Relaxed structures from a DFT study of the gas-phase oxidative addition Ru(Me-amd)2(CO) + CH4 → RuH(Me-amd)2(CH3)(CO); Me-amd: N,N'-dimethylacetamidinate

They can include metastable forms and fragments. Learned potentials proposed many of the starting structures.

A free molecule (10 C, 22 H, 4 N, 1 O and 1 Ru atoms, singlet), relaxed in ωB97X-D3(BJ):
38
pbc="F F F"
Ru -0.184 -0.971 0.337
C -2.233 -1.124 -0.168
H -2.426 -0.434 -1.005
H -2.864 -0.819 0.684
H -2.558 -2.13 -0.476
C -0.293 -2.515 -2.524
H 0.367 -3.35 -2.236
H -0.125 -2.306 -3.594
H -1.337 -2.861 -2.408
N -0.02 -1.371 -1.703
C -0.074 -0.101 -2.077
C -0.172 0.361 -3.506
H 0.488 -0.234 -4.153
H 0.106 1.417 -3.606
H -1.204 0.241 -3.872
N -0.067 0.661 -0.999
C -0.107 2.092 -0.922
H 0.711 2.467 -0.281
H -0.004 2.579 -1.906
H -1.056 2.436 -0.475
C 2.85 0.35 0.602
H 2.703 0.84 -0.378
H 3.485 -0.535 0.434
H 3.407 1.048 1.251
N 1.592 -0.053 1.17
C 0.879 0.656 2.024
C 1.355 1.831 2.835
H 0.866 1.839 3.819
H 2.443 1.805 2.984
H 1.097 2.773 2.325
N -0.368 0.204 2.039
C -1.425 0.681 2.892
H -1.152 0.631 3.962
H -2.312 0.048 2.75
H -1.722 1.722 2.664
C -0.616 -2.461 1.353
O -0.94 -3.363 1.983
H 0.909 -2.054 0.181

The reactants' complex (10 C, 22 H, 4 N, 1 O and 1 Ru atoms, singlet), relaxed in ωB97X-D3(BJ):
38
pbc="F F F"
Ru 0.112 -0.053 -0.256
C 2.247 2.434 0.237
H 2.922 2.747 1.052
H 2.805 2.519 -0.715
H 1.42 3.16 0.197
N 1.713 1.113 0.437
C 2.385 0.083 0.929
C 3.775 0.166 1.499
H 3.878 1.056 2.137
H 4.509 0.254 0.682
H 4.024 -0.722 2.092
N 1.655 -1.016 0.808
C 2.086 -2.365 1.053
H 2.498 -2.838 0.142
H 1.226 -2.974 1.374
H 2.852 -2.434 1.845
C -2.05 -2.524 -0.65
H -1.632 -3.066 0.212
H -1.682 -3.029 -1.564
H -3.147 -2.646 -0.617
N -1.643 -1.146 -0.597
C -2.304 -0.123 -1.118
C -3.679 -0.212 -1.726
H -4.153 0.775 -1.796
H -4.325 -0.87 -1.129
H -3.613 -0.635 -2.741
N -1.556 0.966 -1.041
C -1.828 2.246 -1.636
H -2.906 2.435 -1.773
H -1.339 2.349 -2.623
H -1.431 3.048 -0.993
C 0.822 -0.384 -1.845
O 1.286 -0.601 -2.885
C -0.983 0.456 2.197
H -0.526 1.1 2.96
H -1.939 0.041 2.542
H -0.292 -0.383 2.005
H -1.185 1.072 1.303

An intermediate (10 C, 22 H, 4 N, 1 O and 1 Ru atoms, singlet), relaxed in ωB97X-D3(BJ):
38
pbc="F F F"
Ru 0.209 -0.39 -1.019
C 2.263 -2.425 0.535
H 2.657 -2.841 -0.406
H 3.102 -2.374 1.25
H 1.526 -3.151 0.928
N 1.668 -1.141 0.278
C 1.568 -0.138 1.134
C 2.13 -0.113 2.531
H 2.894 -0.885 2.684
H 1.319 -0.282 3.259
H 2.571 0.87 2.75
N 0.845 0.849 0.613
C 0.33 1.943 1.394
H -0.442 1.628 2.125
H -0.143 2.673 0.719
H 1.116 2.479 1.957
C -1.63 -1.365 1.371
H -1.164 -0.75 2.167
H -1.155 -2.357 1.401
H -2.695 -1.496 1.626
N -1.457 -0.797 0.064
C -2.18 0.191 -0.462
C -3.495 0.657 0.099
H -4.053 1.265 -0.625
H -3.324 1.265 1.002
H -4.117 -0.203 0.384
N -1.531 0.689 -1.493
C -1.935 1.782 -2.333
H -1.313 2.677 -2.146
H -2.989 2.07 -2.185
H -1.808 1.512 -3.395
C -0.107 -1.778 -2.176
O -0.308 -2.69 -2.858
C 2.345 0.51 -2.204
H 2.571 1.024 -1.264
H 2.829 -0.471 -2.245
H 2.668 1.124 -3.057
H 1.233 0.441 -2.402
